Task: estimate the r2SCAN result for a CuAlSeS(101) slab (I2₁2₁2₁).
Answer: surface energy σ 0.51 J/m^2

Task: estimate the r2SCAN result for a Ba₃ZnO₄(112̄0) slab (R3̄c).
Answer: surface energy σ 0.75 J/m^2

Task: estimate the r2SCAN result for a La₂CuInS₅(001) slab (Pnma).
Answer: surface energy σ 0.68 J/m^2

Task: estimate the PBEsol result for a Cu₂HfGa(101̄3) slab (P6₃/mmc).
Answer: surface energy σ 2.04 J/m^2

Task: estimate the r2SCAN result for the (010) face of tungsten aluminum boride (WAlB) (Cmcm).
Answer: surface energy σ 2.13 J/m^2

Q: What does r2SCAN give for a DyZn₅(112̄0) slab (P6/mmm)?
A: The surface energy σ is 1.34 J/m^2.

Task: estimate the r2SCAN+rVV10 result for a simmonsite Na₂LiAlF₆(102̄) slab.
Answer: surface energy σ 0.71 J/m^2

Task: estimate the r2SCAN+rVV10 result for an Ag₂CdSnSeS₃(101̄) slab (Pc).
Answer: surface energy σ 0.47 J/m^2

Q: What does r2SCAN give for an ordered Mg₀.₂₅Cd₀.₂₅Zn₀.₅S(110) slab (I4̄)?
A: The surface energy σ is 0.56 J/m^2.

Q: What does r2SCAN give for a Nb₃W₂Mo₄(112̄1) slab (P3̄m1)?
A: The surface energy σ is 3.26 J/m^2.

Q: What does r2SCAN give for a Ge₂SiS₆(112) slab (Ibam) (remark: perhaps lowered by a distortion)?
A: The surface energy σ is 0.39 J/m^2.

Q: What does r2SCAN give for an alpha-cobalt(II) orthosilicate(100) slab?
A: The surface energy σ is 0.86 J/m^2.

Q: What does r2SCAN give for a Th₂Au₃Al₄Si₂(111) slab (Cmmm)?
A: The surface energy σ is 1.53 J/m^2.

Q: What does r2SCAN give for the (11-20) surface of Bi3MgO6 (R-3)?
A: The surface energy σ is 0.19 J/m^2.

Q: What does r2SCAN give for the (21-30) surface of CdTe (P63mc)?
A: The surface energy σ is 0.32 J/m^2.

Task: estimate the r2SCAN result for the (001) surface of NbAu (P4/nmm).
Answer: surface energy σ 1.65 J/m^2

Task: estimate the r2SCAN result for the (111) surface of LuP3O9 (Cc).
Answer: surface energy σ 0.91 J/m^2

Task: estimate the r2SCAN result for a BaSn₄O₉(022̄1) slab (P321) (remark: may be polar).
Answer: surface energy σ 0.95 J/m^2

Task: estimate the r2SCAN result for a La₂GeSi₂(131) slab (Cmcm).
Answer: surface energy σ 0.78 J/m^2

Q: What does r2SCAN give for an antiperovskite Sr₃SnO(100) slab?
A: The surface energy σ is 0.86 J/m^2.

Task: estimate the r2SCAN result for the (01-12) surface of HfZrTaW3 (R3m).
Answer: surface energy σ 3.09 J/m^2

Q: What does r2SCAN+rVV10 give for the (013) surface of W2Si (Fddd)?
A: The surface energy σ is 3.01 J/m^2.

Q: What does r2SCAN give for a post-titanite CaGe₂O₅(010) slab?
A: The surface energy σ is 1.40 J/m^2.

Task: estimate the r2SCAN result for a Mn₃In₂Cl₈(110) slab (C2/m).
Answer: surface energy σ 0.15 J/m^2